Simulation summary

Crystal & Symmetry & Case & Method & Result \\
\hline
tetragonal Pd$_2$YMg & P4/mmm & - & HSEsol & lowest zone-centre optic mode frequency (negative when imaginary) 99.82 1/cm \\
Al4C2SSe & I-4 & - & TM & E$_{form}$ -0.50 eV/atom \\
rhombohedral Zn$_2$Cd$_2$S$_3$Te & R3m & - & SG4 & E$_{form}$ -0.50 eV/atom \\
HfTi3N4 & I4/mmm & - & BEEF-vdW & mean atomic volume 10.2 Å³ per atom \\
LaRu2Si2N & I4/mmm & -3% uniaxial strain along [110] & optB88-vdW & density of states within about 0.2 eV of the Fermi energy 0.320 states/eV per atom; strain energy per atom 8.792 meV atom⁻¹; σ$_{uniaxial}$ (tensile > 0) -5.816 GPa \\
cubic Cu$_3$AsS$_4$ & P$\bar{4}$3m & (001) plane strained biaxially by +2.4%, remaining dimensions unchanged & PET-OMAD-S (machine-learned potential) & lowest zone-centre optic mode frequency (negative when imaginary) 78.43 1/cm \\
orthorhombic ordered Si$_{0.5}$Ge$_{0.125}$Sn$_{0.375}$ & Pmm2 & +0.8% (010) biaxial strain & rVV10 & computed band gap 0.00 eV \\
tetragonal SnMnBa & P4/nmm & - & rVV10 & maximum atom-resolved spin moment 3.911 μ_B \\
tetragonal AgK$_5$O$_2$S & P4/mmm & - & SevenNet-l3i5 (machine-learned potential) & c$_{44}$ 7.78 GPa; ν$_H$ 0.296; speed of sound (longitudinal, polycrystalline) 4.093 km s⁻¹; S-wave velocity of the polycrystalline material 2.203 km s⁻¹; θ$_D$ from the mean sound velocity 239.6 K \\
monoclinic Ga$_2$HgS$_2$Se$_2$ & C2 & +1.5% [100]/[010] shear strain & HSE06 hybrid DFT & computed band gap 2.15 eV \\
rhombohedral ordered Hg$_{0.2}$Zn$_{0.8}$Te & R3m & - & r2SCAN meta-GGA & direction-averaged hole mass m$_h$ (harmonic mean) 0.238 m_e \\
trigonal Al$_2$GaNP$_2$ & P3m1 & -0.5% (0001) biaxial strain & PET-OMAD-S (machine-learned potential) & mean atomic volume 16.7 Å³ per atom \\
rhombohedral Al$_4$CuIr & R$\bar{3}$m & - & DFT-LDA & density of states within about 0.2 eV of the Fermi energy 0.335 states/eV per atom \\
tetragonal B$_2$PSb & I$\bar{4}$2d & - & PET-OMAD-S (machine-learned potential) & G$_{VRH}$ 93.84 GPa; Young's modulus (Voigt–Reuss–Hill average) 228.5 GPa; c$_{11}$ 241.4 GPa; c$_{12}$ 76.69 GPa; c$_{13}$ 90.07 GPa; c$_{33}$ 216.5 GPa \\
triclinic GaRbGeBrCl$_5$ & P1 & - & DFT-LDA & E$_{form}$ -1.34 eV/atom \\
tetragonal Ga$_2$InPSb$_2$ & I$\bar{4}$m2 & - & PET-OMat-S (machine-learned potential) & E$_{form}$ -0.13 eV/atom \\